First-principles data

ωB97M-V//ωB97X-D3(BJ) predicts that the gas-phase dissociative electron attachment e⁻ + InF3(NCMe) → InF2(NCMe) + F⁻ (NCMe: acetonitrile) (remark: not checked against measurements) has a thermodynamic energy threshold E_thr at 0 K of 1.45 eV.
r2SCAN-D4/SMD//B3LYP-D4 with no outer waters gives the aqueous conversion of [Fe(C10H12N2O8)(H2O)]⁻ (pentagonal bipyramidal, sextet, ligand bound by 2 amine N and 4 carboxyl O) to [Fe(C10H12N2O8)]⁻ (octahedral, sextet, ligand bound by 2 amine N and 4 carboxyl O) (balanced by liquid water; ligand, in any protonation state: ethylenediaminetetraacetate) (remark: not checked against measurements; a ligand is largely a radical, so the oxidation state is only formal) a change in standard Gibbs free energy at 25 °C of -3.9 kJ/mol.
ωB97M-V//PBE0-D3(BJ) predicts that gaseous Ga(tfac) (tfac: trifluoroacetylacetonato) has a ground-spin-state multiplicity of 1.
transition-state theory on RPBE//r2SCAN+rVV10 predicts that the etch step *CuF + *F → CuF2(g) (the Cu is an adatom, and takes F from the terrace) on Cu(100) bearing 1.0 terrace F per nm² (1.01 nm² surface cell) (remark: not checked against measurements; a higher saddle may lie on the way; the products lie above the transition state) has a base-10 logarithm of the rate constant over the barrier, in s⁻¹, at 25 °C of 9.8, a base-10 logarithm of the rate constant over the barrier, in s⁻¹, at 250 °C of 11.1 and a base-10 logarithm of the rate constant over the barrier, in s⁻¹, at 600 °C of 11.9.
r2SCAN molecular dynamics gives the recoil ejection of H from the surface of Si(111), with one H on each top Si atom, then modified (added HCl: 2.6 per nm²) (kick along the outward normal to the H atom, which has 1 H-Si bond to the surface and lies 0.70 Å below the highest atom, 1.15 nm² cell at 0 K, one trajectory after a recoil of 3.776 eV) an elevation of H relative to its starting height at an elapsed time of 2.12 fs of 0.53 angstrom, an elevation of H relative to its starting height at an elapsed time of 4.94 fs of 1.05 angstrom, an elevation of H relative to its starting height at an elapsed time of 9.27 fs of 1.57 angstrom and an elevation of H relative to its starting height at an elapsed time of 15.63 fs of 2.08 angstrom.
rev-vdW-DF2//r2SCAN+rVV10 predicts that the reaction MoOCl4 → MoOCl3* + Cl* at a full inhibitor layer of trimethoxy(propyl)silane (bound by Si(nPr)(OMe)3 → SiC5H13O2* + CH2O* + ½ H2; 2.0 per nm²) on clean W(110) (1.48 nm² supercell) (remark: not checked against measurements; the inhibitors move aside, over an unknown barrier) has a transition-state energy referenced to the reactants at infinite separation of -1.97 eV.
rev-vdW-DF2//r2SCAN+rVV10 predicts that the reaction O-H* + Hf(NMe2)4 → O-Hf(NMe2)3* + HNMe2 (Hf(NMe2)4 = tetrakis(dimethylamido)hafnium) on amorphous InGaZnO4 with 6.9 OH per nm² (1.16 nm² cell) (remark: r2SCAN+rVV10 missed its lab check on barriers; a lower path may exist; one patch of a glass that a learned potential made; the slab has a lower form) has a transition-state energy referenced to the reactants at infinite separation of -1.63 eV.
scalar-relativistic Hartree-Fock gives a pair of neutral Ne and Sr atoms in vacuum (lowest state found, E(AB) − E(A) − E(B)) (remark: not checked against measurements) a potential energy of interaction with the atoms 0.2 Å apart of 7328.3 eV, a potential energy of interaction with the atoms 0.25 Å apart of 4618.1 eV, a potential energy of interaction with the atoms 0.3 Å apart of 3029.5 eV, a potential energy of interaction with the atoms 0.35 Å apart of 2064.7 eV, a potential energy of interaction with the atoms 0.4 Å apart of 1461.3 eV and a potential energy of interaction with the atoms 0.45 Å apart of 1070.9 eV.